DFT results

With HSE, we obtain for substitutional Sn on the Y site in cubic yttrium(III) oxide (Ia-3, #206) (on the Y site with 6 O neighbours at a mean 2.28 Å, net spin 0 μB at charge -1 and 1 μB at charge -2) (remark: one charge is never the lowest (negative U); from an extrapolated curve; such barriers missed their lab check, and real ones can be far lower) a Marcus capture barrier (electron capture at charge -1) of 0.20 eV. Calculations on the Ge–N complex (Ge_Si–N_Si) in diamond cubic elemental silicon (net spin 0 μB at charge +1 and 1 μB at charge 0) with HSE (remark: the carrier changes its orbital on the way; such barriers missed their lab check, and real ones can be far lower) yield a Marcus capture barrier (electron capture at charge +1) of 0.16 eV, a classical capture barrier from the configuration-coordinate curves (hole capture at charge 0) of 0.03 eV and a Marcus capture barrier (hole capture at charge 0) of 0.00 eV. Calculations on the N–O complex (N_C–O_C) in 4H-carborundum (on the hexagonal site of C and the hexagonal site of C, net spin 1 μB at charge +2 and 0 μB at charge +1, in a metastable form at charge +1) with HISS (remark: the pair isn't bound at some charges; other motions may carry the capture; such barriers missed their lab check, and real ones can be far lower) yield a Marcus capture barrier (electron capture at charge +2) of 0.07 eV.